First-principles data

| crystal | symmetry | functional | result |
|---|---|---|---|
| platinum(II,IV) oxide | Pm-3n | r²SCAN | one-dimensional rms displacement of Pt atoms at 298 K 0.057 Å; one-dimensional rms displacement of O atoms at 298 K 0.093 Å |
| SrMoO4 | P21/c | r²SCAN | one-dimensional rms displacement of Sr atoms at 298 K 0.104 Å; one-dimensional rms displacement of Mo atoms at 298 K 0.093 Å; one-dimensional rms displacement of O atoms at 298 K 0.135 Å |
| MgGaF5 | P212121 | r²SCAN | one-dimensional rms displacement of Mg atoms at 298 K 0.086 Å; one-dimensional rms displacement of Ga atoms at 298 K 0.078 Å; one-dimensional rms displacement of F atoms at 298 K 0.099 Å |
| EuPSe3 | P21/c | r2SCAN+rVV10 | one-dimensional rms displacement of Eu atoms at 298 K 0.119 Å; one-dimensional rms displacement of P atoms at 298 K 0.099 Å; one-dimensional rms displacement of Se atoms at 298 K 0.115 Å |
| Ga2MoO4(SeO3)2 | Pnma | r²SCAN | one-dimensional rms displacement of Ga atoms at 298 K 0.080 Å; one-dimensional rms displacement of Mo atoms at 298 K 0.085 Å; one-dimensional rms displacement of Se atoms at 298 K 0.079 Å; one-dimensional rms displacement of O atoms at 298 K 0.101 Å |
| Mn2VF6 | P42/mnm | r2SCAN+U | one-dimensional rms displacement of Mn atoms at 298 K 0.091 Å; one-dimensional rms displacement of V atoms at 298 K 0.082 Å; one-dimensional rms displacement of F atoms at 298 K 0.117 Å |
| famatinite (Cu3SbS4) | - | r²SCAN | one-dimensional rms displacement of Cu atoms at 298 K 0.124 Å; one-dimensional rms displacement of Sb atoms at 298 K 0.091 Å; one-dimensional rms displacement of S atoms at 298 K 0.100 Å |
| skutterudite BaPt4Ge12 | - | r²SCAN | one-dimensional rms displacement of Ba atoms at 298 K 0.093 Å; one-dimensional rms displacement of Pt atoms at 298 K 0.082 Å; one-dimensional rms displacement of Ge atoms at 298 K 0.097 Å |
| C4H12Cl2FeO4 | P21/c | r2SCAN+rVV10 | one-dimensional rms displacement of Fe atoms at 298 K 0.127 Å; one-dimensional rms displacement of H atoms at 298 K 0.211 Å; one-dimensional rms displacement of C atoms at 298 K 0.153 Å; one-dimensional rms displacement of O atoms at 298 K 0.155 Å; one-dimensional rms displacement of Cl atoms at 298 K 0.148 Å |
| MgMn2F6 | R-3 | r2SCAN+U | one-dimensional rms displacement of Mg atoms at 298 K 0.118 Å; one-dimensional rms displacement of Mn atoms at 298 K 0.119 Å; one-dimensional rms displacement of F atoms at 298 K 0.136 Å |
| LiOsF6 | R-3 | r²SCAN | one-dimensional rms displacement of Li atoms at 298 K 0.142 Å; one-dimensional rms displacement of Os atoms at 298 K 0.106 Å; one-dimensional rms displacement of F atoms at 298 K 0.139 Å |
| Sr6InCr(BO3)6 | R-3 | r2SCAN+U | one-dimensional rms displacement of Sr atoms at 298 K 0.081 Å; one-dimensional rms displacement of In atoms at 298 K 0.068 Å; one-dimensional rms displacement of Cr atoms at 298 K 0.063 Å; one-dimensional rms displacement of B atoms at 298 K 0.074 Å; one-dimensional rms displacement of O atoms at 298 K 0.087 Å |
| MgBe2As2 | P-3m1 | r²SCAN | one-dimensional rms displacement of Mg atoms at 298 K 0.108 Å; one-dimensional rms displacement of Be atoms at 298 K 0.100 Å; one-dimensional rms displacement of As atoms at 298 K 0.079 Å |
| CuIn2AsTe2 | I-4m2 | r2SCAN+rVV10 | one-dimensional rms displacement of Cu atoms at 298 K 0.133 Å; one-dimensional rms displacement of In atoms at 298 K 0.116 Å; one-dimensional rms displacement of As atoms at 298 K 0.109 Å; one-dimensional rms displacement of Te atoms at 298 K 0.107 Å |
| Ba3Se2S | C2/c | r2SCAN+rVV10 | one-dimensional rms displacement of Ba atoms at 298 K 0.104 Å; one-dimensional rms displacement of Se atoms at 298 K 0.107 Å; one-dimensional rms displacement of S atoms at 298 K 0.110 Å |
| Rb2ScSi4O10F | I4/m | r²SCAN | one-dimensional rms displacement of Rb atoms at 298 K 0.112 Å; one-dimensional rms displacement of Sc atoms at 298 K 0.070 Å; one-dimensional rms displacement of Si atoms at 298 K 0.072 Å; one-dimensional rms displacement of O atoms at 298 K 0.109 Å; one-dimensional rms displacement of F atoms at 298 K 0.124 Å |